DFT results

- cubic In2MnZnF6 [Fm-3m], -1% uniaxial strain parallel to [110]: DFT (PBEsol) largest spin moment on one atom 4.523 μB, magnetocrystalline anisotropy (positive for an easy axis) 0.000 meV/atom, magnetocrystalline anisotropy per volume (positive for an easy axis) -0.001 MJ/m³, orbital moment of the most magnetic element 0.000 μB, energy relative to the unstrained cell 0.401 meV/atom, uniaxial stress, positive in tension -0.634 GPa
- HfSn4Se10 [P-3m1], +1.5% biaxial strain in the (0001) plane, other dimensions held: SevenNet-l3i5+D3(BJ) (machine-learned potential) energy relative to the unstrained cell 4.187 meV/atom, mean in-plane stress, positive in tension 1.647 GPa